First-principles data

At the scalar-relativistic r2SCAN level, an isolated pair of neutral Hf and Hg atoms (lowest electronic state found, spin-unrestricted) shows a ⟨S²⟩ at 0.45 Å of 2.03, a ⟨S²⟩ at 0.5 Å of 2.00, a ⟨S²⟩ at 0.6 Å of 2.01, a ⟨S²⟩ at 0.7 Å of 2.01, a ⟨S²⟩ at 0.8 Å of 2.01 and a ⟨S²⟩ at 0.9 Å of 6.01.